* clean (100)-oriented TiN surface, reaction [C2H5S]* + Mo(CO)6 → [C2H5S]Mo(CO)5* + CO at a full inhibitor layer of ethanethiol (bound by EtSH → C2H5S* + ½ H2; 5.0 per nm²), supercell area of 1.78 nm²: optB88-vdW//r2SCAN+rVV10 (remark: not checked against measurements; other bonds change too) final-state energy with products adsorbed, relative to reactants at infinite separation 0.47 eV, reaction energy between isolated reactants and isolated products 0.49 eV
* a-HfO₂ (6.7 OH/nm²), reaction Hf(NMe2)4 → HfC8H24N4(H)* (in which the surface's O-H bond parts, with what it took from the surface in brackets; Hf(NMe2)4 = tetrakis(dimethylamido)hafnium) at a full inhibitor layer of (3-aminopropyl)triethoxysilane (bound by APTES + H* → SiC7H18NO2* + C2H6O; 1.7 per nm²), less one molecule per cell,, supercell area of 1.19 nm²: rev-vdW-DF2//r2SCAN+rVV10 (remark: not checked against measurements; one patch of a glass that a learned potential made; the reference layer relaxed to a lower form) final-state energy with products adsorbed, relative to reactants at infinite separation -2.01 eV
* a-SiO₂ (4.1 OH/nm²), reaction [C4H12NSi]* + CoCp(CO)2 → [C4H12NSi]Co(C5H5)(CO)* + CO (CoCp(CO)2 = dicarbonyl(cyclopentadienyl)cobalt) at a full inhibitor layer of bis(dimethylamino)dimethylsilane (bound by SiMe2(NMe2)2 + H* → SiC4H12N* + C2H7N; 2.1 per nm²), less one molecule per cell,, supercell area of 1.45 nm²: HSE06-D3(BJ)//r2SCAN+rVV10 (remark: not checked against measurements; one patch of a glass that a learned potential made; the reference layer relaxed to a lower form; the slab has a lower form) final-state energy with products adsorbed, relative to reactants at infinite separation 1.02 eV, reaction energy between isolated reactants and isolated products 1.15 eV